| formula | symmetry | case | functional | remark | result |
|---|---|---|---|---|---|
| Zn3Al | R-3m | (11-20) surface, 7.0 Å film | DFT (LDA) | - | workfunction 4.08 eV |
| ScCu$_2$Zn$_{10}$ | P$\bar{1}$, #2 | neutral B interstitial ($\mathrm{B_{i}}$), supercell of 26 atoms | hybrid DFT (HSE06) | - | electronic DOS in a window of about ±0.4 eV centered on the Fermi energy 0.201 states/eV per atom |
| Mo3Ir | Pm-3n | Sc substituting for Ir, 1 in 8 | DFT-PBEsol | - | ΔE$_{sub}$ 0.97 eV |
| antiperovskite Sr$_3$SnO | Pm$\bar{3}$m, #221 | - | SevenNet-l3i5 (machine-learned potential) | - | isotropic shear modulus μ (Hill approximation) 19.41 GPa; isotropic Young's modulus in the Voigt–Reuss–Hill (VRH) scheme 49.31 GPa; C11 61.40 GPa; C12 22.93 GPa; C44 19.53 GPa; VRH Poisson's ratio 0.270 |
| ordered InP$_{0.5}$Sb$_{0.5}$ | P3m1, #156 | P-site Ge (GeP), 1-in-9 replacement | r2SCAN+SOC | doubtful: it includes the strain energy of another functional's geometry | ΔE$_{sub}$ 0.75 eV |
| ScRhCoIn(1 1 0) slab | F$\bar{4}$3m, #216 | 6.6-Å-thick slab | hybrid DFT (HSE06) | - | calculated VBM–CBM gap 0.00 eV |
| WIr$_3$(1 1 1) slab | Pm$\bar{3}$m, #221 | 6.7-Å-thick slab | MACE-MPA-0 (machine-learned potential) | - | surface formation energy 2.44 J m⁻² |
| W11Mo5 | Pm | neutral Mo vacancy (site 3 of 4), 32-atom cell, W-rich | r2SCAN+D3(BJ)-ATM | - | formation energy E$_f$ 3.70 eV |